Calculated properties

Task: estimate the DFT (r2SCAN) result for SrPtGe₂ (space group R3̄m).
Answer: resistivity–mean free path product along the worst axis 31.9 ×10⁻¹⁶ Ω m²

Task: estimate the r2SCAN+rVV10 result for Sr₂Al₂Br (space group R3̄m).
Answer: absolute value of eQV_zz/h at the aluminum nucleus 2.87 MHz, Al NQR frequency ν_NQR (highest line) 0.861 MHz, Br-site Vzz -3.89 ×10²¹ V/m², asymmetry parameter η of the Br EFG tensor 0.00, absolute value of eQV_zz/h at the bromine nucleus 29.1 MHz and Br NQR frequency ν_NQR (highest line) 14.5 MHz

Q: What does DFT (r2SCAN) give for FeSeS (space group Pmn2₁)?
A: The ΔE(VB1–VB2) is 0.14 eV.

Q: What does DFT (r2SCAN) give for InGa2Sn2 (space group I4/mmm)?
A: The Im ε_inter at ħω = 3 eV is 16 and the Im ε_inter at ħω = 5 eV is 2.7.

Q: What does r2SCAN+rVV10 give for RaSeS2 (space group P-421m)?
A: The E_f is -1.3 eV/atom.

Task: estimate the DFT (r2SCAN) result for Ti₃InO (space group Pm3̄m).
Answer: Ti–O nearest-neighbor distance 2.10 angstrom and Ti–In nearest-neighbor distance 2.97 angstrom

Q: What does r2SCAN+rVV10 give for Na₂YNpSe₄ (space group P2/m)?
A: The Y–Se nearest-neighbor distance is 2.87 angstrom, the Np–Se nearest-neighbor distance is 2.93 angstrom and the Na–Se nearest-neighbor distance is 2.99 angstrom.

Task: estimate the DFT (r2SCAN) result for ScFeRhIr (space group F4̄3m).
Answer: E_f -0.6 eV/atom

Q: What does DFT (r2SCAN) give for Cu₃Au₃Zn₂ (space group Immm)?
A: The average Bader volume of Cu is 11.6 Å^3, the average Bader volume of Au is 18.8 Å^3 and the average Bader volume of Zn is 11.8 Å^3.

Q: What does DFT (r2SCAN) give for Mg₂NiCr₃S₈ (space group R3̄m)?
A: The E_f is -1.1 eV/atom.

Q: What does r2SCAN+rVV10 give for Tl₃BiPu₂Te₆ (space group C2/m)?
A: The effective hole mass along a direction tilted 2° from the normal to the a–b plane is 0.54 m_e, the valence-band hole effective mass at an angle of 2° to a is 0.78 m_e and the b-axis hole effective mass is 0.81 m_e.

Task: estimate the r2SCAN+rVV10 shifted to the HSE06 gap result for FrSH (space group I4/m).
Answer: refractive index in the long-wavelength limit 1.89, electronic part of the relative permittivity (εel) 3.58, refractive index n (λ = 589 nm) 1.94, long-wavelength birefringence 0.042, birefringence value (Δn) at λ = 589 nm 0.046 and Abbe no. 25